Relaxed structures from a DFT study of HCl adsorbed on Al/Ru-terminated RuAl(110)

They can include metastable forms and reference structures, such as a clean host or a free molecule. Learned potentials proposed many of the starting structures, and made any amorphous part.

A slab (Al32ClHRu32), relaxed in rev-vdW-DF2 with the first 32 atoms held:
66
Lattice="10.3674 0 0 -3.4558 9.7744 0 0 0 22.5" pbc="T T F"
Ru 0.864 1.222 6
Al 3.456 1.222 6
Ru 6.048 1.222 6
Al 8.639 1.222 6
Al 0 3.665 6
Ru 2.592 3.665 6
Al 5.184 3.665 6
Ru 7.776 3.665 6
Ru -0.864 6.109 6
Al 1.728 6.109 6
Ru 4.32 6.109 6
Al 6.912 6.109 6
Al -1.728 8.553 6
Ru 0.864 8.553 6
Al 3.456 8.553 6
Ru 6.048 8.553 6
Al 0 0 8.116
Ru 2.592 0 8.116
Al 5.184 0 8.116
Ru 7.776 0 8.116
Ru -0.864 2.444 8.116
Al 1.728 2.444 8.116
Ru 4.32 2.444 8.116
Al 6.912 2.444 8.116
Al -1.728 4.887 8.116
Ru 0.864 4.887 8.116
Al 3.456 4.887 8.116
Ru 6.048 4.887 8.116
Ru -2.592 7.331 8.116
Al 0 7.331 8.116
Ru 2.592 7.331 8.116
Al 5.184 7.331 8.116
Ru 0.857 1.232 10.207
Al 3.453 1.21 10.211
Ru 6.048 1.221 10.212
Al 8.627 1.203 10.238
Al 0.01 3.678 10.207
Ru 2.601 3.659 10.209
Al 5.194 3.672 10.211
Ru 7.789 3.66 10.207
Ru -0.871 6.114 10.209
Al 1.72 6.096 10.209
Ru 4.308 6.112 10.207
Al 6.903 6.101 10.211
Ru 0.873 8.541 10.207
Al -1.723 8.563 10.211
Al 3.469 8.569 10.238
Ru 6.049 8.551 10.212
Al 0.001 0.008 12.319
Ru 2.591 0 12.313
Al 1.739 2.441 12.337
Ru 4.324 2.441 12.289
Al 6.92 2.446 12.319
Ru -0.843 2.472 12.288
Ru 0.864 4.886 12.314
Al 3.461 4.878 12.336
Ru 6.049 4.885 12.313
Al 8.635 4.896 12.337
Ru -2.594 7.333 12.289
Al -0.008 7.332 12.336
Ru 2.575 7.304 12.291
Al 5.18 7.324 12.32
Al 1.725 9.767 12.32
Ru 4.32 9.772 12.411
Cl 4.281 9.717 14.985
H 8.463 0.976 15.309

A slab (Al32ClHRu32), relaxed in rev-vdW-DF2 with the first 32 atoms held:
66
Lattice="10.3674 0 0 -3.4558 9.7744 0 0 0 22.5" pbc="T T F"
Ru 0.864 1.222 6
Al 3.456 1.222 6
Ru 6.048 1.222 6
Al 8.639 1.222 6
Al 0 3.665 6
Ru 2.592 3.665 6
Al 5.184 3.665 6
Ru 7.776 3.665 6
Ru -0.864 6.109 6
Al 1.728 6.109 6
Ru 4.32 6.109 6
Al 6.912 6.109 6
Al -1.728 8.553 6
Ru 0.864 8.553 6
Al 3.456 8.553 6
Ru 6.048 8.553 6
Al 0 0 8.116
Ru 2.592 0 8.116
Al 5.184 0 8.116
Ru 7.776 0 8.116
Ru -0.864 2.444 8.116
Al 1.728 2.444 8.116
Ru 4.32 2.444 8.116
Al 6.912 2.444 8.116
Al -1.728 4.887 8.116
Ru 0.864 4.887 8.116
Al 3.456 4.887 8.116
Ru 6.048 4.887 8.116
Ru -2.592 7.331 8.116
Al 0 7.331 8.116
Ru 2.592 7.331 8.116
Al 5.184 7.331 8.116
Ru 0.865 1.221 10.212
Al 3.459 1.233 10.211
Ru 6.056 1.212 10.207
Al 8.652 1.24 10.238
Al -0.012 3.648 10.239
Ru 2.583 3.676 10.208
Al 5.18 3.654 10.211
Ru 7.775 3.666 10.212
Ru -0.851 6.105 10.208
Al 1.736 6.121 10.209
Ru 4.328 6.103 10.209
Al 6.921 6.116 10.211
Al -1.737 8.545 10.211
Al 3.447 8.54 10.207
Ru 0.856 8.558 10.209
Ru 6.035 8.557 10.207
Ru 2.588 0.001 12.289
Al 5.173 0.002 12.337
Al 1.731 2.45 12.321
Ru 4.321 2.443 12.313
Al 6.91 2.435 12.318
Al -1.723 4.892 12.321
Ru 0.882 4.913 12.292
Al 3.465 4.886 12.336
Ru 6.05 4.884 12.289
Ru -2.592 7.332 12.313
Al -0.004 7.339 12.336
Ru 2.592 7.332 12.314
Al 5.189 7.322 12.337
Ru 4.299 9.745 12.288
Al 6.904 9.77 12.318
Ru -0.864 2.444 12.411
Cl -0.839 2.48 14.988
H 8.797 1.445 15.294
